First-principles data

compound	case	method	remark	core-level C 1s binding-energy shift (relative to C bonded to 2 H, O and C in gaseous Hf(OEt)4) [eV]
(101) face of alpha-cristobalite SiO2 carrying 4.9 hydroxyls per square nanometre as single silanols	C atom (bonded to 2 H, O and C; one of 4 alike) of intact adsorbed Hf(OEt)4, adsorbed at an areal density of 0.61/nm²	HSE06 ΔSCF on r2SCAN+rVV10 geometries	not checked against measurements; at best metastable, as a reacted form is lower	-0.43